Calculated properties

compound	system	theory	remark	result
amorphous SiO2 with 4.1 OH per nm²	Mo(CO)6 adsorbed on a full inhibitor layer of octylphosphonic acid (bound by OctPO3H2 + OH* → PC8H18O3* + H2O; 4.1 per nm²), less one molecule per cell,, 1.45 nm² cell	optB88-vdW//r2SCAN+rVV10	not checked against measurements; one patch of a glass that a learned potential made; the reference layer relaxed to a lower form; the slab has a lower form	ΔE_ads for the molecularly adsorbed state (negative = stable) -0.70 eV
TiN(111) with θ(O) = 1 at the next N sites and θ(H) = 1/3 on top of the O	reaction O-H* + Ru(PhEt)(Et-chd) → O-Ru(PhEt)(Et-chd·H)* (Ru(PhEt)(Et-chd) = (1-ethyl-1,4-cyclohexadiene)(ethylbenzene)ruthenium), cell footprint 0.93 nm²	optB88-vdW//r2SCAN+rVV10	r2SCAN+rVV10 missed its lab check on barriers; a higher saddle may lie on the way; crowded by its periodic images	barrier height measured from the adsorbed state 1.60 eV
Mo(110) (clean surface)	MoF6 adsorbed on a full inhibitor layer of ethanol (bound by EtOH → C2H5O* + ½ H2; 5.9 per nm²), in-plane cell area 1.54 nm², pressure of the gas 10 Pa	transition-state theory on optB88-vdW//r2SCAN+rVV10	not checked against measurements; the adsorbed precursor is ionized, so this holds only at about one per cell; with estimated vibrations	log10 of the equilibrium fractional coverage by the intact molecule at 400 °C, ignoring reactions 0.0
a-Si3N4 with 4.3 NH2/nm² and 4.3 NH/nm²	triisobutylaluminium adsorbed, cell footprint 2.33 nm²	r2SCAN+rVV10	not checked against measurements; one patch of a glass that a learned potential made; the slab has a lower form	ΔE_ads for the molecularly adsorbed state (negative = stable) -1.98 eV